Simulation summary

1. Cs2PtC2 [P-3m1], at 300 K: DFT-r2SCAN cutoff frequency for 50% of the phonon heat transport 88 cm-1, cutoff frequency for 90% of the phonon heat transport 406 cm-1
2. Ti₆Ni₇Al₁₆ [Fm-3m]: DFT-r2SCAN bulk resistivity at room temperature 61.0 μΩ cm
3. hexagonal Pr₂O₃: DFT-r2SCAN cv at 298 K 0.318 J g⁻¹ K⁻¹
4. MnPSe3 [R-3], at 300 K: r²SCAN+rVV10 median MFP of heat-carrying phonons 39 nm, median vg of heat-carrying phonons 2.2 km s⁻¹, median lifetime of heat-carrying phonons 13 ps